PBEsol run on MgGeTe2 (R-3m) (remark: doubtful: the gap is so narrow that the bands may be inverted) finished: directional harmonic mean hole mass ⟨1/m_h*⟩⁻¹ = 0.572 m_0
PBEsol+D3(BJ) run on InAlSe2 (Cc) finished: directional harmonic mean hole mass ⟨1/m_h*⟩⁻¹ = 0.541 m_0